formula	case	functional	remark	0 K thermochemical threshold energy [eV]
the gas-phase dissociative ionization e⁻ + HfH2 → HfH + H⁺ + 2 e⁻	-	B2GP-PLYP-D3(BJ)//ωB97X-D3(BJ)	not checked against measurements	16.39
the gas-phase dissociative ionization e⁻ + SiF4(NMe3) → SiF3(NMe3) + F⁺ + 2 e⁻	-	B2GP-PLYP-D3(BJ)//ωB97X-D3(BJ)	not checked against measurements	24.10
gas-phase dissociative ionization e⁻ + GeMeF2 → GeMeF + F⁺ + 2 e⁻	-	r2SCAN-D4//ωB97X-D3(BJ)	not checked against measurements	21.59
electron-induced heterolytic dissociation Ru(CO)$_3$(OH$_2$) → Ru(CO)$_3$⁻ + H$_2$O⁺ in the gas phase	-	PBE0-D3(BJ)//ωB97X-D3(BJ)	not checked against measurements	11.52
gas-phase dissociative ionization e⁻ + SnH2Et → SnHEt + H⁺ + 2 e⁻	-	B2GP-PLYP-D3(BJ)//ωB97X-D3(BJ)	not checked against measurements	15.50
gas-phase ion-pair formation e⁻ + pyrazine → C4H3N2⁺ (SMILES [c]1cnccn1) + H⁻ + e⁻	-	CCSD(T)//ωB97X-D3(BJ)	not checked against measurements	11.79
the gas-phase ion-pair formation e⁻ + SeH(SiMe3) → SeH⁻ + SiMe3⁺ + e⁻	-	r2SCAN-D4//ωB97X-D3(BJ)	not checked against measurements	7.59
the gas-phase dissociative ionization e⁻ + MeSH → SMe + H⁺ + 2 e⁻	parent molecule: methanethiol	ωB97M-V//ωB97X-D3(BJ)	not checked against measurements	17.11
TaF$_3$Cl⁻ formation by electron attachment to gas-phase TaF$_3$Cl$_2$ with loss of a neutral chlorine atom	-	B2GP-PLYP-D3(BJ)//ωB97X-D3(BJ)	not checked against measurements	2.26
gas-phase dissociative ionization e⁻ + GaMeI2 → GaMeI⁺ + I + 2 e⁻	-	CCSD(T)//ωB97X-D3(BJ)	not checked against measurements	9.76
dissociative (e,2e) ionization of gas-phase RhH(PF$_3$)$_4$ to PF$_3$⁺ and neutral RhH(PF$_3$)$_3$	-	B2GP-PLYP-D3(BJ)//ωB97X-D3(BJ)	not checked against measurements	12.79
gas-phase dissociative ionization e⁻ + RhMe(CO)3 → RhMe(CO)2⁺ + CO + 2 e⁻	-	CCSD(T)//ωB97X-D3(BJ)	not checked against measurements	9.36
gas-phase ion-pair formation e⁻ + GeCl3(Me-amd) → GeCl2(Me-amd)⁺ + Cl⁻ + e⁻	Me-amd: N,N'-dimethylacetamidinato	r2SCAN-D4//ωB97X-D3(BJ)	not checked against measurements	6.06
gas-phase dissociative electron attachment e⁻ + SnMe(NMe2)2 → SnMe(NMe2) + NMe2⁻	-	B2GP-PLYP-D3(BJ)//ωB97X-D3(BJ)	not checked against measurements	0.55
the gas-phase dissociative electron attachment e⁻ + SeH(NH2) → SeH + NH2⁻	-	PBE0-D3(BJ)//ωB97X-D3(BJ)	not checked against measurements	1.79
gas-phase dissociative electron attachment e⁻ + tBuCHO → (CH3)3CCO⁻ + H	parent molecule: 2,2-dimethylpropanal	r2SCAN-D4//ωB97X-D3(BJ)	not checked against measurements	3.27